Calculated properties

| Formula | System | Theory | Remark | Result |
|---|---|---|---|---|
| pristine tungsten (100) surface | one impact of a neutral 15 eV He atom, θ = 0° from the surface normal, impact parameter b = 1.45 Å (W, top layer) and 1.35 Å (W, depth 1.5 Å), T_slab = 0 K, depth = 0 at the topmost host atom, negative above | r²SCAN molecular dynamics | one trajectory, not a mean | projectile KE after 243.2 fs 0.64 eV |
| Si(100)-(2×1):Br with one Br per dimer Si atom | one impact of a neutral 5 eV H atom, incident along the normal, aimed at a point 0.1 Å from the highest Si atom, on a line that passes 0.77 Å from Br 2.1 Å above the top and 0.10 Å from Si at the top, slab at 0 K, depths below the host's highest atom, negative above it | r²SCAN molecular dynamics | the total energy wasn't well conserved; one trajectory, not a mean | projectile KE after 0.3 fs 5.02 eV; projectile KE after 2.3 fs 5.02 eV; projectile KE after 4.4 fs 4.92 eV; projectile KE after 6.4 fs 4.45 eV; projectile KE after 8.9 fs 3.12 eV; projectile KE after 11.1 fs 4.69 eV |
| pristine platinum (111) surface | one impact of a neutral 14.3 eV Xe atom, 45° off-normal incidence, aimed along a line 0.70 Å from one top-layer Pt atom and 1.57 Å from another, substrate temperature 0 K, depths relative to the highest substrate atom, negative above it | r²SCAN molecular dynamics | one trajectory, not a mean | projectile KE after 1.3 fs 14.36 eV; projectile KE after 16.5 fs 14.39 eV; projectile KE after 30.6 fs 14.41 eV; projectile KE after 44.8 fs 14.27 eV; projectile KE after 59 fs 13.71 eV; projectile KE after 73.8 fs 12.23 eV |
| pristine (-111) facet of m-HfO2 | one impact of a neutral 50 eV Ar atom, 0° off-normal, 0 K slab, initial line of flight 0.83 Å from O (z = 1.0 Å) and 1.46 Å from Hf (z = 1.5 Å), depth z positive into the slab from the outermost host atom | r²SCAN molecular dynamics | one trajectory, not a mean | projectile KE after 26.5 fs 11.99 eV; projectile KE after 31.8 fs 12.63 eV; projectile KE after 93.7 fs 1.41 eV; projectile KE after 214.4 fs 1.08 eV; projectile KE after 279.7 fs 3.21 eV; projectile KE after 339.9 fs 3.88 eV |
| rearranged form of amorphous SiO2 with F | one impact of a neutral 15 eV Ar atom, incident along the normal, on a line that passes 0.56 Å from F 1.4 Å below the top and 0.92 Å from Si 2.3 Å below the top, slab at 0 K, at the moment of the greatest force on the projectile | r²SCAN molecular dynamics | the total energy wasn't well conserved; one trajectory, not a mean; a learned potential made the glass | E_kin of the projectile 7.21 eV |
| graphite(0001) | one impact of a neutral 5 eV Ar atom, incident at 45° from the normal, on a line that passes 1.90 Å from C at the top and 0.92 Å from C at the top, slab at 0 K, at the moment of the greatest force on the projectile | r²SCAN molecular dynamics | the total energy wasn't well conserved; one trajectory, not a mean | E_kin of the projectile 2.76 eV |